Computed values

| crystal | symmetry | case | theory | remark | work function φ [eV] |
|---|---|---|---|---|---|
| YPtAg | Cmcm | (010) surface, 14.3 Å film | PBEsol | - | 2.67 |
| titanium trialuminide | - | (111)-cut slab, about 9 Å thick, with iridium in place of the outermost aluminum | v2-sregTM | - | 4.51 |
| Ti₃Nb | No. 38 | (010) surface plane, 6.3 Å slab | PBEsol | - | 3.46 |
| RhCo₄Al₅ | No. 123 | (101) surface plane, 11.2 Å slab | PBEsol | - | 4.15 |
| WPd4Au | Pmmm | (110) surface, 9.1 Å film | MS-PBEl | - | 4.92 |
| Cr₃CN | No. 63 | (110) surface plane, 10.5 Å slab | HISS | - | 3.90 |
| USb | Pm-3m | (110) surface, 7.8 Å film | r²SCAN | - | 3.83 |
| Sr₃Mg₂Al₄ | No. 12 | (010) surface plane, 9.6 Å slab | PBEsol | - | 3.26 |
| Fe₃Pt₂Ni | No. 12 | (010) surface plane, 7.9 Å slab | HSE12s | - | 4.18 |
| HfTaSSe₃ | No. 6 | freestanding sheet, layer count 2 | rev-vdW-DF2 | doubtful | 5.18 |
| SrScHfPt₂ | - | (100)-cut slab, about 9 Å thick, with gold in place of the outermost platinum | BEEF-vdW | - | 3.68 |
| Hf₅CN₄ | No. 139 | (110) surface plane, 9.0 Å slab | LDA | - | 2.47 |